First-principles data

* ordered AlSb0.5As0.5 in P-4m2, 2/2 superlattice: GGA-PBE calculated density 3.889 g/cc, average nearest-neighbour interatomic distance 2.575 Å, unit-cell parameter a 4.236 Å, lattice parameter c 11.93 Å, mean interatomic distance between arsenic and its 4 nearest neighbouring atoms 2.524 Å, mean interatomic distance between antimony and its 4 nearest neighbouring atoms 2.660 Å
* Ti2FeNiSn2 in P-4m2, 2 + 2 superlattice: GGA-PBE calculated density 6.917 g/cc, average nearest-neighbour interatomic distance 2.588 Å, unit-cell parameter a 4.233 Å, lattice parameter c 12.00 Å, mean interatomic distance between iron and its 8 nearest neighbouring atoms 2.599 Å, mean interatomic distance between nickel and its 8 nearest neighbouring atoms 2.589 Å
* HfTi in P-6m2, 3 + 3 superlattice: GGA-PBEsol calculated density 9.806 g/cc, average nearest-neighbour interatomic distance 2.904 Å, unit-cell parameter a 3.045 Å, lattice parameter c 14.32 Å, mean interatomic distance between hafnium and its 12 nearest neighbouring atoms 3.055 Å, mean interatomic distance between titanium and its 12 nearest neighbouring atoms 2.956 Å
* scandium gallium aluminum oxide ScGaAl2O6 in Cm, 2/2 superlattice: GGA-PBEsol calculated density 4.336 g/cc, average nearest-neighbour interatomic distance 1.864 Å, unit-cell parameter a 11.47 Å, cell parameter along the b axis 3.007 Å, lattice parameter c 12.21 Å, angle β between the conventional lattice vectors a and c 105.8 deg